First-principles data

Compound & Symmetry & lab value & Functional & Remark & Result \\
\hline
CaMn4Al8 & I4/mmm & - & DFT (r2SCAN) & - & pressure shift rate of the highest-frequency vibrational mode 6.4 cm-1/GPa; mode Grüneisen parameter γ(ω_max) 1.41; lowest mode Grüneisen constant from 50 cm-1 upwards 0.94; B 81 GPa \\
Mn & #213 & Mn (I-43m): bulk modulus 124 GPa (compressibility) & DFT (r2SCAN) & In frozen waves, with the same functional and other k-points, the mode nearest to the one at 271 cm⁻¹ lies at 258, so that frequency is doubtful & pressure shift rate of the highest-frequency vibrational mode 4.7 cm-1/GPa; mode Grüneisen parameter γ(ω_max) 1.17; lowest mode Grüneisen constant from 50 cm-1 upwards 0.9; B 68 GPa \\
NiAs-type CoSb & - & - & DFT (r2SCAN) & - & pressure shift rate of the highest-frequency vibrational mode 4.5 cm-1/GPa; mode Grüneisen parameter γ(ω_max) 1.86; lowest mode Grüneisen constant from 50 cm-1 upwards 1.86; B 112 GPa \\
ThZn2 & #191 & - & DFT (r2SCAN) & - & pressure shift rate of the highest-frequency vibrational mode 3.5 cm-1/GPa; mode Grüneisen parameter γ(ω_max) 1.40; lowest mode Grüneisen constant from 50 cm-1 upwards 1.1; B 76 GPa \\
MgV4O10 & #38 & - & r2SCAN+U & - & pressure shift rate of the highest-frequency vibrational mode 0.2 cm-1/GPa; mode Grüneisen parameter γ(ω_max) 0.01; lowest mode Grüneisen constant from 50 cm-1 upwards -1.1; B 70 GPa \\
Sn3F8 & P21/c & - & r2SCAN+rVV10 & - & pressure shift rate of the highest-frequency vibrational mode 4.5 cm-1/GPa; mode Grüneisen parameter γ(ω_max) 0.22; lowest mode Grüneisen constant from 50 cm-1 upwards -0.22; B 29 GPa \\
SrNb2V2O11 & #8 & - & DFT (r2SCAN) & - & pressure shift rate of the highest-frequency vibrational mode 4.0 cm-1/GPa; mode Grüneisen parameter γ(ω_max) 0.29; B 74 GPa \\
BaB6 & #221 & - & DFT (r2SCAN) & - & pressure shift rate of the highest-frequency vibrational mode 10.9 cm-1/GPa; mode Grüneisen parameter γ(ω_max) 1.47; lowest mode Grüneisen constant from 50 cm-1 upwards 0.21; B 150 GPa \\
defect-spinel Al2S3 & - & - & DFT (r2SCAN) & - & pressure shift rate of the highest-frequency vibrational mode 5.6 cm-1/GPa; mode Grüneisen parameter γ(ω_max) 0.88; lowest mode Grüneisen constant from 50 cm-1 upwards -0.16; B 79 GPa \\
LaYCu2O2Te2 & #99 & - & DFT (r2SCAN) & - & pressure shift rate of the highest-frequency vibrational mode 5.1 cm-1/GPa; mode Grüneisen parameter γ(ω_max) 0.87; lowest mode Grüneisen constant from 50 cm-1 upwards 0.63; B 75 GPa \\
LiZnPO4 & #33 & - & DFT (r2SCAN) & - & pressure shift rate of the highest-frequency vibrational mode 5.8 cm-1/GPa; mode Grüneisen parameter γ(ω_max) 0.30; lowest mode Grüneisen constant from 50 cm-1 upwards -1.0; B 58 GPa \\
Ag2ZnSnS4 & #82 & - & DFT (r2SCAN) & - & pressure shift rate of the highest-frequency vibrational mode 6.9 cm-1/GPa; mode Grüneisen parameter γ(ω_max) 1.25; lowest mode Grüneisen constant from 50 cm-1 upwards 0.5; B 62 GPa \\
ZnBe2Te3 & #9 & - & DFT (r2SCAN) & - & pressure shift rate of the highest-frequency vibrational mode 11.7 cm-1/GPa; mode Grüneisen parameter γ(ω_max) 1.39; lowest mode Grüneisen constant from 50 cm-1 upwards -0.5; B 56 GPa \\
Y3Co2Ge3 & Cmcm & - & DFT (r2SCAN) & - & pressure shift rate of the highest-frequency vibrational mode 3.5 cm-1/GPa; mode Grüneisen parameter γ(ω_max) 1.30; lowest mode Grüneisen constant from 50 cm-1 upwards 1.1; B 97 GPa \\
Ca3Ti2O7 & #36 & - & DFT (r2SCAN) & - & pressure shift rate of the highest-frequency vibrational mode 6.7 cm-1/GPa; mode Grüneisen parameter γ(ω_max) 1.28; B 155 GPa \\
h-HfRuP & - & - & DFT (r2SCAN) & - & pressure shift rate of the highest-frequency vibrational mode 2.9 cm-1/GPa; mode Grüneisen parameter γ(ω_max) 1.84; lowest mode Grüneisen constant from 50 cm-1 upwards 1.68; B 233 GPa \\